Computed values

crystal & theory & remark & atomic exchange rate per path, adatom with surface atom, at 25 °C [s⁻¹] & atomic exchange rate per path, adatom with surface atom, at 100 °C [s⁻¹] & atomic exchange rate per path, adatom with surface atom, at 250 °C [s⁻¹] & atomic exchange rate per path, adatom with surface atom, at 400 °C [s⁻¹] \\
\hline
isolated W adatom on Mo(110) with 25% Mn in the top layer & transition-state theory on PBEsol & not checked against measurements; the added element's arrangement is assumed; the prefactor is assumed, and may be tenfold off & 2.5e-11 & 1e-06 & 0.18 & 140 \\
a single Si adatom on Al(100) & transition-state theory on PBEsol with r²SCAN+rVV10's prefactor & the same calculation in r2SCAN+rVV10 missed its lab check on barriers; may be too low, as the atom has already sunk at this saddle; the prefactor is assumed, and may be tenfold off & 1.9e+06 & 3.7e+07 & 1.1e+09 & 7.2e+09 \\
In adatom on Cu(110) & transition-state theory on RPBE with r²SCAN+rVV10's prefactor & the same calculation in r2SCAN+rVV10 missed its lab check on barriers; the prefactor is assumed, and may be tenfold off & 3.7e+07 & 3.1e+08 & 3.5e+09 & 1.4e+10 \\